According to DFT-HSE06, substitutional Lu on the Y site (next to 1 As, 2 P and 3 Te) in Y8AsP3Te4 (space group R-3m) (site fraction 1/16) has a substitution energy of 0.35 eV.
At the r2SCAN+SOC level, substitutional Pb on the As site in skutterudite iridium triarsenide (site fraction 1/24) shows a substitution energy of 1.86 eV.
According to MS1, substitutional Sb on the Si site (site 1 of 4) in silica (SiO2) (space group P1) (site fraction 1/16) (remark: doubtful: it includes the strain energy of another functional's geometry) has a substitution energy of 6.25 eV.
According to r2SCAN+D3(BJ)-ATM, substitutional Se on the Sb site in Ga5AlP4Sb2 (space group Pmm2) (site fraction 1/8) has a substitution energy of -0.14 eV.
According to r2SCAN+rVV10, substitutional Pt on the Pd site in La2FePdO6 (space group R-3) (site fraction 1/4) (remark: not the ground state; doubtful: it includes the strain energy of another functional's geometry) has a substitution energy of -0.11 eV.
At the DFT-PBEsol level, substitutional Mo on the Si site in MgCu2SiS4 (space group Pmn2_1) (site fraction 1/4) shows a substitution energy of 1.87 eV.
According to DFT-r2SCAN, substitutional Bi on the Si site in nickel monosilicide (NiSi) (space group Pmmn) (site fraction 1/16) has a substitution energy of 3.73 eV.
At the DFT-r2SCAN level, substitutional Li on the Ag site in CaAg2In5 (space group Immm) (site fraction 1/6) shows a substitution energy of -0.33 eV.